formula  space group  system  theory  remark  result
Ru at the Σ9 (221)[11̄0] symmetric tilt grain boundary in fcc Ir  -  1.13 solute atoms per nm²  DFT (PBEsol)  the same calculation in r2SCAN missed its lab check  solute segregation energy from its most stable site in bulk Ir to the most favourable segregation site (negative for exothermic segregation) -0.05 eV
amorphous Ta2O5 with 4.7 OH per nm²  -  C atom (in C2H6AlO; bonded to 2 H, C and Al) of the adsorbed product of the step O-AlEt2* + H2O → O-AlEt(OH)* + C2H6 (earlier: AlEt3 monomer binds at O-H and loses Et as C2H6), coverage 0.79 per nm²  r2SCAN ΔSCF on r2SCAN+rVV10 geometries  its lab check passed, but had no case like this; one small patch, and a learned potential made the glass; the surface is metastable, as it has a lower form; the product may have lower forms  binding energy Eb of the carbon 1s level with respect to the vacuum level of the surface without adsorbates (calibrated to one measured line) 287.63 eV
LiNbO3-type LiTaO₃  -  iron-for-lithium substitution (FeLi), with the pure elements as reservoirs  r2SCAN with HSE06 band edges  not checked against measurements  midgap formation energy 1.17 eV; stable charge state q at midgap EF 2 e
a-InGaZnO (In:Ga:Zn = 1:2:1)  -  O atom (bonded to 1 In, 2 Ga and 1 Zn; 2.91 Å from the defect) at interstitial H (charge +1; as a hydroxyl; nearest metals Ga at 2.3 Å, Ga at 2.4 Å, In at 2.8 Å, Ga at 2.9 Å and In at 3.0 Å)  HSE06 on r2SCAN geometries  such values missed their lab check; a learned potential made the glass; includes a lasting rearrangement of the glass  nuclear quadrupole coupling constant C_Q of ¹⁷O 2.12 MHz
w-AlN  -  molybdenum-for-aluminum substitution (MoAl), charge +2, spin 1/2, about Cs symmetry, nucleus: Al with 4 N at 1.85 to 1.95 Å, 3.17 Å from the atom with the most spin, mean of 2 alike  hybrid DFT (HSE06)  the isotropic part lacks core polarization  isotropic hyperfine parameter a for ²⁷Al 16.2 MHz; b(²⁷Al) = (A∥ − A_iso)/2 1.59 MHz
near-interface O vacancy in HfO₂/SiO₂/strained Si₀.₅Ge₀.₅(001) (in-plane lattice constant of Si)  -  0.3 Å into the Si0.5Ge0.5 from interface 1, the upper (001) face of Si0.5Ge0.5 against SiO2, total charge 0, reaction: Si-Si + HF → Si-F + H-Si  RPBE + transition-state theory with a kT/h prefactor  one path at one site in one model; an end point may not be fully relaxed; more than one step, with one saddle converged; not checked against measurements  log10 of the ZPE-corrected reverse rate constant in s⁻¹ at 125 °C -7.2; log10 of the ZPE-corrected reverse rate constant in s⁻¹ at 400 °C 1.3
α-cristobalite SiO2(101) with 4.9 single silanols per nm²  -  band of the N-H stretch of NH bonded to Hf and N (one mode per cell) at the reacting site after the step O-HfCl3* + Me2NNH2 → O-HfCl2(NHNMe2)* + HCl (earlier: HfCl4 binds at O-H and loses Cl as HCl), 1.6 nm² cell  DFT (PBEsol)  the product may have lower forms  d_avg of the bonds involved in the stretching mode 1.024 Å
third transition state, F⁻(aq) cleavage of Si-N in SiF₃-NHSi(CH₃)₃ (cluster model of SiCN)  -  3 further explicit waters, etchant at 1 mol/L, associative path; at this point: 2 H transfers  B3LYP-D4/C-PCM  -  Si–N(leaving group) distance 1.852 Å; absolute value of the imaginary frequency 1072 cm-1
gaseous IrF(CO)3  -  name: tricarbonylfluoroiridium  binary-encounter-Bethe (BEB) theory on G0W0 levels//ωB97X-D3(BJ)  not checked against measurements  total electron-impact ionization cross section at 70 eV 15.8 Å²; total electron-impact ionization cross section at 100 eV 16.1 Å²; total electron-impact ionization cross section at 200 eV 13.7 Å²; total electron-impact ionization cross section at 500 eV 8.58 Å²; total electron-impact ionization cross section at 1000 eV 5.34 Å²
gaseous Cr(CO)2  -  name: dicarbonylchromium  binary-encounter-Bethe (BEB) theory on G0W0 levels//ωB97X-D3(BJ)  not checked against measurements; spin-contaminated  Maxwellian EII rate coefficient at kT_e = 2 eV 1.2e-15 m³/s; Maxwellian EII rate coefficient at kT_e = 3 eV 5.3e-15 m³/s; Maxwellian EII rate coefficient at kT_e = 5 eV 2.2e-14 m³/s; Maxwellian EII rate coefficient at kT_e = 10 eV 8.6e-14 m³/s
GaN(10-10), with one F on each top Ga and one H on each top N  -  Si atom (in C3H9Si; bonded to 3 C, and to F of the surface) of reacted SiMe3Cl (split into C3H9FSi (with F from the slab, with no bond to the surface) and Cl (on Ga)), coverage 1.01 per nm²  r2SCAN on r2SCAN+rVV10 geometries  other products may be lower  Bader charge on Si in the ground state 2.90 e; Bader charge on core-ionised Si, counting the hole's positive charge 2.17 e; Bader electron gain ΔN of the adsorbate in response to core ionization (overestimates the transferred charge) 0.19
α-AlF₃(112̄0)  -  reaction AlI2* + F* + HI(g) → AlI3* + HF(g) at a top Al atom (originally bonded to 5 F), 1.39 nm² cell  r2SCAN+rVV10  not checked against measurements; a state may be metastable  ΔE of ligand uptake 1.30 eV
indium gallium zinc oxide InGaZnO₄  P2/m  complex formed by an aluminum-for-gallium substitution and interstitial oxygen (Al_{Ga}–Oᵢ), with its cations ordered, net spin 1 μB at charge -1 and 0 μB at charge -2, in a metastable form at charge -2  hybrid DFT (HSE06)  one charge is never the lowest (negative U); the pair isn't bound at some charges; such values missed their lab check  ΔE_rel at q = -1, initial geometry q = -2 1.31 eV; ΔE_rel at q = -2, initial geometry q = -1 1.89 eV
diffusion of O toward the bulk at the Co/Si-terminated CoSi₂(110) surface  -  the most weakly bound atom of an adsorbed layer of 9.9 O atoms/nm² (8 per cell), with the others left on the surface, from its most stable site on the surface to that up to 2.15 Å deep  RPBE on rescaled rev-vdW-DF2 geometries  not checked against measurements; the saddle leads to a state with a displaced host atom; not the effective barrier, as the route passes a lower minimum that would trap the atom  transition-state energy relative to the initial state, excluding zero-point energy 2.08 eV
non-crystalline ZnSnO₃  -  reaction Zn-O + H2 → Zn-H + H-O of one molecule with one Zn-O bond, at one 1.88 Å bond picked for a low product, with the attacked Zn bonded to 4 O, and the leaving O to 3 Zn at angles of 97° and 101° to the bond  rev-vdW-DF2 on r2SCAN+rVV10 geometries  the same calculation in r2SCAN+rVV10 missed its lab check on reaction energies; a learned potential made the glass; other bonds change too; the search is unsure in glasses with a metal; reducing the cations instead may be far more favourable; the molecule falls apart with no barrier  reaction energy relative to the gas-phase molecule and the pristine glass (negative = exothermic) 0.38 eV
RhAl intermetallic  Pm3̄m  indium diffusing by the vacancy mechanism, on Rh's site, paired with a vacancy of Rh  DFT (r2SCAN)  this method missed its lab check; may not be converged with the cell's size; an upper bound  diffusion activation energy at constant vacancy concentration 3.22 eV
zincblende InP  F4̄3m  tin-for-phosphorus substitution (SnP), charge -1  PBEsol (partly with r2SCAN force constants) + T-matrix  not checked against measurements; the defect's scattering is probably a little low; a charged defect's resonance can depend on the cell's size  lowest phonon scattering resonance frequency (sharp or broad) from phase-shift analysis 1.4 THz
single Ni atom adsorbed on the Cu(100) surface at a biaxial tensile strain of 1.5%  -  -  r2SCAN+rVV10  not checked against measurements  adatom migration barrier for hopping in the most favorable direction 0.715 eV; adatom–surface atom exchange barrier, Eex 0.653 eV
Si diffusion along the Σ13 (510)[001] symmetric tilt grain boundary in fcc Al  -  -  DFT (PBEsol)  the same calculation in r2SCAN missed its lab check; may depend on the cell's width  silicon interstitial or interstitialcy migration barrier in the [001] direction 0.17 eV
zincblende GaAs  -  complex formed by a boron-for-gallium substitution and a copper-for-gallium substitution (BGa–CuGa), charge -2, atom: B with 4 As at 2.14 to 2.18 Å, part of the defect  DFT (r2SCAN)  -  ground-state Bader charge of B 0.23 e
diamond cubic Si  Fd-3m  Ge on Si's site next to S on Si's site, charge +1, spin 1/2, about C3v symmetry, nucleus: Si with 4 Si at 2.35 to 2.36 Å, 7.97 Å from the atom with the most spin, mean of 3 alike  r2SCAN on HSE06 geometries  the isotropic part lacks core polarization  ²⁹Si a_iso -11.8 MHz; axial component b of the ²⁹Si hyperfine tensor (A∥ = a + 2b) -0.55 MHz
cubic BN (F-43m) doped with Sn on 1.56% of the B sites (1.3×10²¹ cm⁻³)  -  periodic array of neutral dopants, at the undoped r2SCAN lattice, site symmetry -43m  DFT (r2SCAN)  not checked against measurements  mean bond distance between the tin atom and its first neighbours 1.880 Å; Sn off-centering distance 0.00 Å; mean nearest-neighbour distance at the substitution site in the pristine host 1.563 Å
clean Ag(111) single-crystal surface  -  ordered monolayer of the carboxylic acid C7H6O2 (R-COOH → RCOO* + ½ H2, R = phenyl), 3.47 molecules per nm², 1 per cell  optB88-vdW on rev-vdW-DF2 geometries  not checked against measurements  grafting energy per molecule from the vapour onto the ungrafted surface (favourable when negative) -0.69 eV
the gas-phase dissociative ionization e⁻ + PtCl2(cod) → PtCl2⁺ + cod + 2 e⁻  -  cod: 1,5-cyclooctadiene  r2SCAN-D4//ωB97X-D3(BJ)  not checked against measurements  0 K thermochemical limit for the reaction 13.82 eV